crystal, space group, theory, remark, ΔE_mix vs. Cmmm Ni5In3 and Cmmm Ni5Sn3 [meV/atom]
In1 Ni10 Sn5, Immm, PET-OMat-S (machine-learned potential), doubtful: the cell and its end members may not have kept one structure, -0.199